Calculated properties

CH3/Si(111) (1 ML, atop), B atom (in BF2; bonded to 2 F, and to C of the surface) of reacted BF3 (split into CH3BF2 (with CH3 from the slab, with no bond to the surface) and F (on Si)), at a coverage of 0.87/nm² / r2SCAN on r2SCAN+rVV10 geometries (remark: other products may be lower) / ground-state Bader charge of B 2.29 e
bixbyite In2O3 (space group Ia-3), As on In's site, S6-symmetric In site, charge +2 / hybrid DFT (HSE06) / minimum principal value of the onsite force-constant tensor Φii of the arsenic atom 24.9 eV/Å² / middle eigenvalue of the on-site force-constant matrix of As 30.3 eV/Å² / As self-force constant along the stiffest principal axis 30.3 eV/Å²
two-atom system of uncharged B and Ni in free space, ΔE = E_pair − ΣE_atom, lowest electronic state identified / scalar-relativistic PBE0 (remark: not checked against measurements) / interatomic potential energy U(r) at r = 0.35 Å 789.1 eV / interatomic potential energy U(r) at r = 0.4 Å 564.0 eV / interatomic potential energy U(r) at r = 0.45 Å 411.5 eV / interatomic potential energy U(r) at r = 0.5 Å 301.8 eV / interatomic potential energy U(r) at r = 0.6 Å 162.2 eV / interatomic potential energy U(r) at r = 0.7 Å 86.54 eV
gaseous GaMe(NH2)2⁺, doublet, cation of: diamido(methyl)gallium / ωB97X-D3(BJ) / zero-point vibrational energy 2.345 eV
5-layer stack of MoS2 in AbA BcB CaC AbA BaB stacking, bottom-up stacking notation, uppercase anions / r2SCAN+rVV10 (remark: not checked against measurements) / electrostatic potential offset of layer 2 relative to layer 1 (averaged over each layer's atoms, layers labelled from the bottom) -47.0 mV / areal density of electrons transferred upward from layer 1 to layer 2 1.69 ×10¹² cm⁻² / electrostatic potential offset of layer 3 relative to layer 2 (averaged over each layer's atoms, layers labelled from the bottom) -56.3 mV / areal density of electrons transferred upward from layer 2 to layer 3 1.77 ×10¹² cm⁻² / electrostatic potential offset of layer 4 relative to layer 3 (averaged over each layer's atoms, layers labelled from the bottom) -57.0 mV / areal density of electrons transferred upward from layer 3 to layer 4 1.78 ×10¹² cm⁻²
α-cristobalite SiO2(101) with 4.9 single silanols per nm², O atom (in a molecule with no bond to the surface; bonded to H and C; donating an H bond to O) of intact adsorbed tBuCOOH, coverage 0.61 per nm² / r2SCAN+rVV10 / internuclear distance of the oxygen-hydrogen bond 0.99 angstrom / internuclear distance of the oxygen-carbon bond 1.31 angstrom / H···A contact length of the donated hydrogen bond (A = O) 1.69 angstrom / z coordinate relative to the highest non-hydrogen atom of the slab without adsorbate 1.6 angstrom
beta-trisilicon tetranitride, Fe-for-Si substitution, charge -2, spin 2, about Cs symmetry, nucleus: N with 2 Si at 1.66 Å and 1 Fe at 1.97 Å, 1.97 Å from the atom with the most spin / DD-PBE0 on HSE06 geometries (remark: the sign means little, as η is near 1) / ¹⁴N nuclear quadrupole coupling constant -1.50 MHz
reaction Ru(acac)3(g) + 19/2 O3(g) → Ru(s) + 9 CO2(g) + 6 CO(g) + 21/2 H2O(g), acac: acetylacetonate / optB88-vdW//rev-vdW-DF2 (remark: this method missed its lab check, putting depositions too far uphill) / electronic energy change of the reaction, ΔE -64.71 eV / free energy of reaction, ΔGr, at 200 °C and a partial pressure of 1 bar for each gas -75.48 eV / free energy of reaction, ΔGr, at 300 °C and a partial pressure of 1 bar for each gas -77.68 eV / free energy of reaction, ΔGr, at 400 °C and a partial pressure of 1 bar for each gas -79.85 eV
otherwise H-covered 4H-SiC(11-20), reaction H(g) + NH2* → NH* + H2(g) (abstraction by a radical) at a surface Si atom, next to an H-covered C atom, in-plane cell area 1.07 nm² / rev-vdW-DF2//r2SCAN+rVV10 (remark: not checked against measurements) / reactant adsorption energy (negative if bound) -0.12 eV / reaction energy ΔE, separated reactants → separated products 0.03 eV / product-complex energy relative to the separated reactants (products adsorbed, not yet desorbed) -0.03 eV / energy of desorption of the gaseous product 0.06 eV
two-atom system of uncharged Mg and Au in free space, lowest-energy state found, separate α and β spatial orbitals / scalar-relativistic LDA (remark: unlike r2SCAN's) / net number of unpaired spins at a separation of 0.45 Å 1 / net number of unpaired spins at a separation of 1.1 Å 1
non-polar orthorhombic (Pbcn) HfO2 with Zr on 50% of the cation sites, with the dopants filling adjacent cation planes in turn, normal to the polar phase's b axis, stress-free, Hf16Zr16O64 cell / HSE06 on r2SCAN+rVV10 geometries / calculated bandgap (counting any defect levels) 6.3 eV
gas-phase dissociation TeEtF⁺ → TeEt + F⁺ / ωB97M-V//ωB97X-D3(BJ) (remark: not checked against measurements) / energy of dissociation at 0 K 12.66 eV